DFT results

r²SCAN predicts that RhNiP (space group P4/nmm) has a D(E) averaged from about 0.2 eV below to about 0.2 eV above EF of 0.123 states/eV per atom.
GGA-PBEsol gives a MnFe2Ni2(0001) slab (space group R-3m) (film thickness 4.0 Å) a D(E) averaged from about 0.2 eV below to about 0.2 eV above EF of 1.325 states/eV per atom, a spin polarisation in the vicinity of the Fermi level of -81.72 % and a largest single-site spin moment (m_max) of 3.244 μ_B.
GGA-PBEsol predicts that a Mg2ScZn(100) slab (space group I4/mmm) (film thickness 11.3 Å) (remark: doubtful) has a D(E) averaged from about 0.2 eV below to about 0.2 eV above EF of 0.773 states/eV per atom.
r²SCAN gives the (100) surface of Rh3Al (space group I4/mmm) (5.7 Å film) a D(E) averaged from about 0.2 eV below to about 0.2 eV above EF of 1.090 states/eV per atom.
HSE predicts that a Ti4RuAlN2(11-20) slab (space group P-6m2) (film thickness 4.4 Å) has a D(E) averaged from about 0.2 eV below to about 0.2 eV above EF of 0.488 states/eV per atom.
GGA-PBEsol predicts that an Au6In2Sn(100) slab (space group C2/m) (film thickness 6.5 Å) has a D(E) averaged from about 0.2 eV below to about 0.2 eV above EF of 0.407 states/eV per atom.
HISS predicts that an YNbSi(100) slab (space group I4/mmm) (film thickness 5.9 Å) has a D(E) averaged from about 0.2 eV below to about 0.2 eV above EF of 0.625 states/eV per atom.
GGA-PBEsol predicts that a TaMo(110) slab (space group I4/mmm) (film thickness 4.8 Å) has a D(E) averaged from about 0.2 eV below to about 0.2 eV above EF of 1.103 states/eV per atom.